Calculated properties

the tool for HSE06 with many-body dispersion run on monoclinic Pb5SSe9Sn5 in Cm, monoclinic, scheme: MBD-FI, parts: layers finished: exfoliation energy per unit area from dispersion-uncorrected HSE06 = 8.7 meV Å⁻²
HSE06 hybrid DFT run on tetragonal TiO2 (titanium(IV) oxide) in I4/mmm, tetragonal finished: computed direct band gap = 4.69 eV, volumetric mass density = 2.55 g cm⁻³, decomposition energy (negative if stable) = 32 meV per atom; vs experiment: TiO2 (anatase, I41/amd): smallest direct gap = 3.5 eV; TiO2 (rutile, P42/mnm): density = 4.25 g/cm³ (synthetic)
B3LYP run on orthorhombic BGeLi3O5 in Pna21, orthorhombic finished: mean atomic volume = 9 A^3/atom
r2SCAN meta-GGA run on cubic Cd2Cu3Ga in P4132, cubic finished: mean atomic volume = 15 A^3/atom
the study of adsorption in BEEF-vdW (on RPBE's structures) run on IrCu2Zn in R3m, (0001) surface, slab: large finished: BEEF-vdW ensemble spread of the O* binding energy = 0.25 eV, BEEF-vdW ensemble spread in ΔE_ads(CO) = 0.12 eV, BEEF-vdW ensemble spread of the difference between the O* and CO* binding energies = 0.25 eV
r2SCAN meta-GGA run on hexagonal B2N8Nb9 in P-6m2, hexagonal finished: computed E_gap = 0.0 eV
r2SCAN+rVV10 run on monoclinic Bi8Rh5 (211) in C2/m, monoclinic finished: surface energy per unit area = 0.8 J m⁻²
r2SCAN+rVV10 run on K2Zn2Al7P9 in Imm2 finished: mean atomic volume = 22 A^3/atom
r2SCAN meta-GGA run on monoclinic AcIr2Si2 (001) in P21/c, monoclinic finished: surface energy per unit area = 1.4 J m⁻²
r2SCAN+rVV10 run on orthorhombic Ag5Cs12CuSe4SnTa5Te20 in F222, orthorhombic finished: formation enthalpy = -0.8 eV per atom
r2SCAN+rVV10 run on triclinic GeHg10S8Se4Tc (1-21) in P1, triclinic finished: surface energy per unit area = 0.3 J m⁻²
r2SCAN+rVV10 run on hexagonal Ac3AgSe7Si in P63, hexagonal finished: mean atomic volume = 28 A^3/atom
r2SCAN meta-GGA run on tetragonal Be4Ni5PdZn3 in I4mm, tetragonal finished: net spin moment = 0.0 μ_B/atom
r2SCAN meta-GGA run on trigonal Hg6N8Zr13 in P-3m1, trigonal finished: net spin moment = 0.0 μ_B/atom
r2SCAN meta-GGA run on triclinic S6ScTi3 in P-1, triclinic finished: highest magnetic moment on any atom = 0.64 Bohr magnetons, spontaneous magnetization = 0.00 T, Fermi-level spin polarization magnitude = 0.00 %, ferromagnetic stabilization energy relative to the lowest competing magnetic order = -16 meV per magnetic atom
r2SCAN meta-GGA run on rhombohedral IrLiPd3Zn3 in R-3m, rhombohedral finished: G-modulus = 68 GPa, Young's modulus (Y) = 179 GPa